Calculated properties

| Crystal | Space group | Case | Functional | Remark | Result |
|---|---|---|---|---|---|
| amorphous oxide with a metal composition of In:Ga:Zn = 3:1:1 | - | In atom (neighbours O at 2.07, 2.07, 2.16, 2.19 and 2.37 Å; nearest metal In at 3.32 Å; 2.62 Å from the defect) at an O vacancy (charge +1; the missing O was bonded to 4 In; nearest metals In at 2.1 Å, In at 2.2 Å, In at 2.6 Å, In at 2.6 Å and In at 3.7 Å) | r²SCAN | a learned potential made the glass; the structure isn't a minimum in HSE06; it may ionize in a larger cell; this form is never the stable one in HSE06 | s-projected atomic spin population (PAW sphere) 0.004 electrons; p component of the local spin magnetization in the PAW sphere 0.000 electrons; d-orbital spin population in the atom's PAW sphere 0.001 electrons |
| initially clean InP(110) with 8.2 adsorbed HBr molecules per nm² | - | 1.47 nm^2 surface supercell | r²SCAN+rVV10 | a rebuilt layer, which a real surface needn't reach | initial-state mean Bader charge of the surface indium atoms that go on to bond 1 added Br 0.90 e; average Bader charge on surface In atoms with 1 added Br, after surface modification 1.10 e; average initial length of the In–P back bonds left unbroken by the modification, for surface In atoms that bond to 1 added Br 2.538 Å; mean d(In–P) of intact back bonds, post-modification, surface In with 1 added Br 2.546 Å |
| cubic Al | Fm-3m | edge dislocations with b = 1/2⟨110⟩, 1/2⟨110⟩(111) slip system, dislocation line along ⟨112⟩, dipole array with a core–core distance of 25 Å | r²SCAN on PBEsol geometries | not checked against measurements | dislocation line energy (core + elastic) 0.533 eV/Å |
| the aqueous equilibrium [Si(C2H4NO2)(OH)5]²⁻ + C2H5NO2 ⇌ [Si(C2H4NO2)2(OH)4]²⁻ + H2O | - | ligand, in any protonation state: glycinate | ωB97M-V/SMD//B3LYP-D4 with 12 explicit outer waters | not checked against measurements, and ωB97M-V/SMD's mean absolute error on binding constants is 1.8 log units | base-10 logarithm of the equilibrium constant at 25 °C -0.9; standard Gibbs free energy of reaction at 25 °C 5.4 kJ mol⁻¹ |
| product complex of the gas-phase protolysis IrF6 + (CH3)3CNH2 → Ir((CH3)3CNH)F5 + HF | - | spin-3/2 state | ωB97M-V//ωB97X-D3(BJ) | not checked against measurements; strong spin-orbit coupling is left out | enthalpy relative to the separated reactants at 298 K -164.5 kJ mol⁻¹ |
| gaseous CoH2 | - | name: cobalt dihydride | binary-encounter-Bethe (BEB) theory on Hartree-Fock orbitals with an ωB97M-V threshold | not checked against measurements; its ionization threshold is unsure; Hartree-Fock's electronic state may differ from DFT's | Maxwellian electron-impact ionization rate coefficient at Te = 2 eV 1.6e-16 m³/s; Maxwellian electron-impact ionization rate coefficient at Te = 3 eV 1.3e-15 m³/s; Maxwellian electron-impact ionization rate coefficient at Te = 5 eV 7.6e-15 m³/s; Maxwellian electron-impact ionization rate coefficient at Te = 10 eV 3.5e-14 m³/s |
| H + Xe system (two neutral atoms in free space) | - | state: lowest found, energy reference: free atoms | scalar-relativistic MP2 | not checked against measurements | interatomic potential energy U(r) at r = 1.2 Å 7.350 eV; interatomic potential energy U(r) at r = 1.3 Å 5.249 eV; interatomic potential energy U(r) at r = 1.4 Å 3.802 eV; interatomic potential energy U(r) at r = 1.5 Å 2.800 eV; interatomic potential energy U(r) at r = 1.6 Å 2.093 eV; interatomic potential energy U(r) at r = 1.8 Å 1.206 eV |
| SiMe3(NEt2) adsorbed on diamond(100)-(2×1), with one H on each dimer atom | - | adsorbed as the whole molecule, 0.99 per square nanometre | r²SCAN+rVV10 | not checked against measurements | adsorption energy (negative if bound) -0.58 eV |
| amorphous oxide with a metal composition of In:Ga:Zn = 4:2:3 | - | In atom (bonded to 4 O and 2 H; to 5 O without the defect; 1.89 Å from the defect) at an O vacancy holding two H (charge 0; as two H on metals; the missing O was bonded to 3 In; nearest metals In at 1.9 Å, In at 2.2 Å, In at 2.3 Å, Zn at 2.9 Å and Zn at 3.2 Å) | HSE06 on r²SCAN geometries | such values missed their lab check, which had only other elements; a learned potential made the glass | C_Q (e²qQ/h) of ¹¹⁵In -282 MHz |
| amorphous In-Ga oxide (In:Ga = 1:5) | - | Ga atom (bonded to 4 O; 3.99 Å from the defect) at an O vacancy holding one H (charge +1; as H on metal; the missing O was bonded to 1 In and 2 Ga; nearest metals Ga at 1.8 Å, In at 2.2 Å, Ga at 2.3 Å, Ga at 3.4 Å and Ga at 3.7 Å) | r²SCAN | not checked against measurements; a learned potential made the glass; without the cell's charged background, about 0.2 eV higher per unit of positive charge; with the core hole its sign may differ | Ga 1s BE shift (initial state only) vs. mean Ga BE of the defect-free film 0.31 eV; initial-state chemical shift of the Ga 1s XPS binding energy from the same atom's defect-free value 0.08 eV |
| biaxially strained H-covered Si(001)-(2×1), ε = +1.5% | - | reaction Si2H6(g) + H* → SiH3* + SiH4(g) (exchange with a surface group; the molecule's Si atom gives one of its own H atoms to the leaving group, and takes the surface's) at a surface Si atom, periodic surface cell, 2.44 nm² | r²SCAN+rVV10 | - | Si-Si bond length of the newly formed bond in the product 2.34 Å; interatomic distance of the newly created Si-H bond in the reaction product 1.49 Å |
| α-Al2O3 | R-3c | N–N complex (N_O–N_O), charge +2, spin 1, about C1 symmetry, nucleus: Al with 5 O at 1.85 to 1.97 Å and 1 N at 2.01 Å, 2.79 Å from the atom with the most spin | HSE06 | the isotropic part lacks core polarization | ²⁷Al Fermi contact coupling A_iso 27.8 MHz; axial hyperfine coupling constant b of ²⁷Al with A∥ = a + 2b 4.16 MHz |